{"compound": "hexagonal GaZn3Mg6", "space_group": "P63mc, No. 186", "method": "r2SCAN, from the optical spectrum", "conduction-electron plasma energy [eV]": 4.34}
{"compound": "monoclinic YSr3O4", "space_group": "C2/m, No. 12", "method": "r2SCAN+rVV10, from the optical spectrum", "conduction-electron plasma energy [eV]": 3.87}
{"compound": "Zn2GaAl3", "space_group": "Cmcm", "method": "r2SCAN, from the optical spectrum", "conduction-electron plasma energy [eV]": 8.54}
{"compound": "orthorhombic Bi2Ca11O11", "space_group": "Pmna, No. 53", "method": "r2SCAN, from the optical spectrum", "conduction-electron plasma energy [eV]": 1.59}
{"compound": "LiMgAu2Sn2", "space_group": "P-4m2", "system": "wavelength: 633, thickness: 10", "method": "PBEsol, from the optical spectrum", "conduction-electron plasma energy [eV]": 6.51}
{"compound": "Ga9ON7", "space_group": "P3m1", "method": "r2SCAN, from the optical spectrum", "conduction-electron plasma energy [eV]": 2.45}
{"compound": "NbV2O3", "space_group": "P4/mmm", "method": "r2SCAN, from the optical spectrum", "conduction-electron plasma energy [eV]": 2.79}
{"compound": "monoclinic Nd5CaP2S4", "space_group": "C2/m, No. 12", "method": "r2SCAN, from the optical spectrum", "conduction-electron plasma energy [eV]": 4.47}
{"compound": "cubic SnPtMg", "space_group": "F-43m, No. 216", "method": "r2SCAN, from the optical spectrum", "conduction-electron plasma energy [eV]": 7.36}
{"compound": "Cs2LiCu5Se6", "space_group": "P-4m2", "method": "r2SCAN, from the optical spectrum", "conduction-electron plasma energy [eV]": 2.73}
{"compound": "cubic Y3CCl3", "space_group": "I4132, No. 214", "method": "r2SCAN, from the optical spectrum", "conduction-electron plasma energy [eV]": 2.02}
{"compound": "cubic Ni4MgTh", "space_group": "F-43m, No. 216", "method": "r2SCAN, from the optical spectrum", "conduction-electron plasma energy [eV]": 1.97}
{"compound": "Na2Zn17", "space_group": "R-3m", "system": "wavelength: 633, thickness: 10", "method": "PBEsol, from the optical spectrum", "conduction-electron plasma energy [eV]": 5.23}
{"compound": "cubic Hf4AlSe4S4", "space_group": "F-43m, No. 216", "method": "r2SCAN+rVV10, from the optical spectrum", "conduction-electron plasma energy [eV]": 1.84}
{"compound": "Ca2Sc4SiSe5", "space_group": "P2/m", "method": "r2SCAN, from the optical spectrum", "conduction-electron plasma energy [eV]": 2.91}
{"compound": "NaSn2As2", "space_group": "R-3m", "system": "wavelength: 633, thickness: 10", "method": "r2SCAN+rVV10, from the optical spectrum", "conduction-electron plasma energy [eV]": 2.74}
{"compound": "orthorhombic AlZr2Si", "space_group": "Amm2, No. 38", "method": "r2SCAN+rVV10, from the optical spectrum", "conduction-electron plasma energy [eV]": 3.82}
{"compound": "tetragonal Th4As5S3", "space_group": "P4mm, No. 99", "method": "r2SCAN+rVV10, from the optical spectrum", "conduction-electron plasma energy [eV]": 5.12}
{"compound": "orthorhombic Sn3SbO8", "space_group": "Immm, No. 71", "method": "r2SCAN, from the optical spectrum", "conduction-electron plasma energy [eV]": 2.85}
{"compound": "In2GeTe3", "space_group": "Immm", "method": "r2SCAN, from the optical spectrum", "conduction-electron plasma energy [eV]": 4.93}
{"compound": "triclinic Mo8O15N", "space_group": "P-1, No. 2", "method": "r2SCAN, from the optical spectrum", "conduction-electron plasma energy [eV]": 2.24}
{"compound": "tetragonal GeNbSe", "space_group": "P4/nmm, No. 129", "method": "r2SCAN, from the optical spectrum", "conduction-electron plasma energy [eV]": 3.35}
{"compound": "KSnS2", "space_group": "R-3m", "method": "r2SCAN, from the optical spectrum", "conduction-electron plasma energy [eV]": 2.61}
{"compound": "Cu11CoIn4S16", "space_group": "P-4m2", "method": "r2SCAN+rVV10, from the optical spectrum", "conduction-electron plasma energy [eV]": 1.90}